Simulation summary

At the r²SCAN on r²SCAN+rVV10 geometries level, a free-standing Hf₀.₅Zr₀.₅O₂ slab (parent phase: polar orthorhombic Pca21, orientation: (101), cation layers: 8) (spontaneous polarization along c, Hf/Zr/Hf/Zr plane sequence, top and bottom surfaces each with 5 H₂O added per 37 Å²) (remark: not checked against measurements; includes the effect of the field from its faces' net charge) shows a surface excess energy per unit area relative to the parent crystal and gaseous H₂O at 0 K, averaged over both sides of -0.643 J/m2 and a formation energy relative to monoclinic P21/c bulk and gas-phase H₂O at 0 K of -129.9 meV per cation.

At the r²SCAN on r²SCAN+rVV10 geometries level, an unsupported 8-cation-layer ZrO₂ (110) slab cleaved from the cubic Fm-3m phase (each surface carrying 2 added H₂O per 36 Å²) (remark: not checked against measurements; the film left that phase as it relaxed, and what it became depends on the search) shows a surface excess energy per unit area relative to the parent crystal and gaseous H₂O at 0 K, averaged over both sides of -0.243 J/m2 and a formation energy relative to monoclinic P21/c bulk and gas-phase H₂O at 0 K of 98.5 meV per cation.

At the LDA on r²SCAN+rVV10 geometries level, a free-standing HfO₂ slab (parent phase: polar orthorhombic Pca21, orientation: (010), cation layers: 2) (polar axis: c, surface substitution: one O by 2 F, substitutions per face: 2, cell area: 26 Å²) (remark: not checked against measurements; the film left that phase as it relaxed, and what it became depends on the search) shows a slab excess energy over the bulk crystal and isolated HF and H₂O at 0 K, divided by the combined area of both faces of -1.508 J/m2, an energy measured from bulk monoclinic (P21/c) and reservoirs of free HF and H₂O at 0 K of -1190.1 meV per cation, an E(products) − E(reactants) per O replaced by 2 F when the clean slab reacts with HF and liberates H₂O of -2.888 eV and an absolute electrostatic potential energy difference between the vacuum regions on either side of the slab of 0.00 eV.